Calculations on a surface O atom (bonded to 3 Hf, and to Co of the adsorbate; 1.3 Å below the adsorbate-free surface's top heavy atom) beside the adsorbed product of the step O-H* + CoCp2 → O-Co(C5H5)* + CpH on hydroxylated (-111) surface of monoclinic HfO2 with 2.3 terminal and 2.3 bridging OH groups per nm² (coverage 0.76 per nm²) with r2SCAN ΔSCF on r2SCAN+rVV10 geometries (remark: its lab check passed, but had no case like this; the product may have lower forms) yield a ΔBE_initial(O 1s) vs. substrate peak of 0.11 eV.